harmonic transition-state theory on optB88-vdW//rev-vdW-DF2 run on transfer of hfac from adsorbed Rh(hfac)(CO) to the Rh(100) surface to leave adsorbed Rh(CO), hfac: hexafluoroacetylacetonate (remark: the same calculation in rev-vdW-DF2 missed its lab check on barriers) finished: base-10 logarithm of the forward reaction rate constant in s⁻¹ at 200 °C = 0.4, base-10 logarithm of the forward reaction rate constant in s⁻¹ at 300 °C = 2.5, base-10 logarithm of the forward reaction rate constant in s⁻¹ at 400 °C = 4.0, log10 of the site-normalized backward rate constant in s⁻¹ at unit coverages, 300 °C = 5.5
harmonic transition-state theory on optB88-vdW//rev-vdW-DF2 run on CHC(O)O + O → CC(O)O + OH reaction with all species adsorbed on Ir(100) (remark: the same calculation in rev-vdW-DF2 missed its lab check on barriers) finished: 200 °C forward rate constant per site at unit coverages, log10(k/s⁻¹) = 5.8, 300 °C forward rate constant per site at unit coverages, log10(k/s⁻¹) = 7.0, 400 °C forward rate constant per site at unit coverages, log10(k/s⁻¹) = 7.9, log10 of the site-normalized backward rate constant in s⁻¹ at unit coverages, 300 °C = 9.1
harmonic transition-state theory on r2SCAN+rVV10//rev-vdW-DF2 run on the reaction HCOOH* → HCO* + OH* on Mo(110) precovered with 3.6 PF3 per nm², 1.12 nm² cell (remark: the same calculation in rev-vdW-DF2 missed its lab check on clean surfaces' barriers) finished: base-10 logarithm of the forward reaction rate constant in s⁻¹ at 200 °C = 10.2, base-10 logarithm of the forward reaction rate constant in s⁻¹ at 300 °C = 10.7, base-10 logarithm of the forward reaction rate constant in s⁻¹ at 400 °C = 11.2, log10 of the site-normalized backward rate constant in s⁻¹ at unit coverages, 300 °C = -3.8
harmonic transition-state theory on rev-vdW-DF2 run on bond scission in HCOOH* to give HCO* and OH* on Ru(10-15) with a pre-existing CO adlayer of density 8.9 nm⁻², 1.35 nm² cell (remark: this method missed its lab check on clean surfaces' barriers; the layer rearranges into a higher form than its reference, and a lower one may exist; the barrier may be too high, as the path starts above the reactants' lowest state; the search may have missed a lower arrangement of the layer) finished: base-10 logarithm of the forward reaction rate constant in s⁻¹ at 200 °C = 1.2, base-10 logarithm of the forward reaction rate constant in s⁻¹ at 300 °C = 3.1, base-10 logarithm of the forward reaction rate constant in s⁻¹ at 400 °C = 4.4, log10 of the site-normalized backward rate constant in s⁻¹ at unit coverages, 300 °C = 0.0